Calculations on oxygen vacancy with incorporated hydrogen near the interface between amorphous Al$_{2}$O$_{3}$ and the amorphous SiO$_{2}$ beneath it (1.2 Å from interface 2 on the amorphous Al$_{2}$O$_{3}$ side) with HSE06 (remark: one site in one model; the passivant doesn't stay bonded at the defect; this method missed its lab check) yield a 29Si isotropic hyperfine interaction at the main spin-bearing atom, charge state +2 of -1435.8 MHz.
Calculations on an O vacancy with added 2 H near the interface of SiO2 on the polar faces of 4H-SiC (a-SiO$_{2}$, 2.6 Å from interface 1 with the Si-terminated (0001) face of 4H-SiC) with HSE06 (remark: one site in one model; its rebonding leaves an atom further out short of a bond; this method missed its lab check) yield a 29Si isotropic hyperfine interaction at the main spin-bearing atom, charge state +1 of -586.6 MHz.
With HSE06, we obtain for a Si monovacancy in the vicinity of the Si$_{0.5}$Ge$_{0.5}$(001)/SiO$_{2}$ interface with Si$_{0.5}$Ge$_{0.5}$ biaxially strained to the Si lattice parameter (4.9 Å from interface 1 on the Si$_{0.5}$Ge$_{0.5}$ side, at a site with 2 Ge and 2 Si nearest neighbours) (remark: one site in one model; this method missed its lab check) a 29Si isotropic hyperfine interaction at the main spin-bearing atom, charge state -1 of -465.2 MHz.
Calculations on V_O near the SiO$_{2}$/GaN(1$\bar{1}$00) interface (a-SiO$_{2}$ side, 1.5 Å from interface 1, site with 2 Si nearest neighbors) with HSE06 (remark: one site in one model; this method missed its lab check) yield a 29Si isotropic hyperfine interaction at the main spin-bearing atom, charge state +1 of -373.4 MHz.
With HSE06, we obtain for V_O near the HfSiO$_{4}$/Si(001) interface (7.1 Å into the amorphous HfSiO$_{4}$ film, measured from interface 1 (top (001) surface of Si in contact with HfSiO$_{4}$), mixed-coordination site (2 Hf, 1 Si)) (remark: one site in one model; this method missed its lab check) a 29Si isotropic hyperfine interaction at the main spin-bearing atom, charge state +1 of -704.4 MHz.
Calculations on a V_N–F complex near the Si$_{3}$N$_{4}$/polar GaN interface (1.5 Å inside the a-Si$_{3}$N$_{4}$ layer, measured from interface 1 with the Ga-face (0001) of GaN) with HSE06 (remark: one site in one model; the defect moves or rebonds away from this site; this method missed its lab check) yield a 29Si isotropic hyperfine interaction at the main spin-bearing atom, charge state +1 of -317.7 MHz.